crystal	symmetry	case	theory	result
Pd1 Sn1	P6₃/mmc, No. 194	-	r2SCAN	volumetric mass density 9.292 g/cm³; mean NN distance 2.739 angstrom; unit-cell edge length a 4.091 angstrom; lattice parameter c 5.553 angstrom; ⟨d⟩ from the Pd site to its 6 NNs 2.739 angstrom
B2 Ga2 In1 Sb5	R3m, No. 160	-	PET-MAD-S 1.6 (machine-learned potential)	G_VRH 34.53 GPa; Hill-averaged Young's modulus 86.33 GPa; second-order elastic constant C11 96.98 GPa; second-order elastic constant C12 29.24 GPa; second-order elastic constant C13 33.80 GPa; second-order elastic constant C33 138.6 GPa
Ag3 Cu1 In2	Pm, No. 6	-	PET-OMat-S (machine-learned potential)	formation energy from the elements 0.0 eV atom⁻¹
Ir1 Pt10 Rh1	I4/mmm, No. 139	-	HSE06	mean density of states in a window of roughly ±0.4 eV centred on E_F 1.108 states/eV per atom
Hf2 K1 N3	P3̄m1, No. 164	-	r2SCAN	volume 14 Å³ per atom
Mg1 Pt1 Sc1	P2₁/m, No. 11	-	vdW-DF3-opt2	mean density of states in a window of roughly ±0.4 eV centred on E_F 0.606 states/eV per atom
As5 B2 Ga1 In2	Cm, No. 8	-	MACE-MPA-0 (machine-learned potential)	polycrystalline longitudinal elastic wave velocity v_l 4.366 km s⁻¹; transverse sound velocity v_t of the polycrystalline aggregate 2.260 km s⁻¹; θ_D^el 271.1 K
Pt4Si3Ge5	P-43m	-	SevenNet-l3i5 (machine-learned potential)	transverse sound velocity v_t of the polycrystalline aggregate 1.010 km s⁻¹; θ_D^el 132.5 K
ordered In₀.₇₅Al₀.₂₅P₀.₅Sb₀.₅	Cmm2, No. 35	-	HSE06	computed min. direct gap 0.705 eV
Cu2 Ni1 Pt1	I4/mmm, No. 139	-	PBEsol	volume 12 Å³ per atom
Sc3InN4	Cmmm	+1.5% biaxial strain in the (001) plane	r2SCAN	computed min. direct gap 1.110 eV
ordered TaAs₁.₂₅P₀.₇₅	P1, No. 1	-	MACE-MPA-0 (machine-learned potential)	formation energy from the elements -0.5 eV atom⁻¹
Be1 Se2 Te3 Zn4	Cm, No. 8	-	HSE06	volume 25 Å³ per atom
Cs6 O1 Te2	P3̄m1, No. 164	-	MACE-MPA-0 (machine-learned potential)	volume 44 Å³ per atom
GdCuO2	P63/mmc	-3% biaxial strain in the (0001) plane	HSE06	volume 15 Å³ per atom
SnZrCl6	R-3	-0.8% uniaxial strain along [0001]	r2SCAN	elastic strain energy 0.137 meV/atom; uniaxial stress (tension positive) -0.193 GPa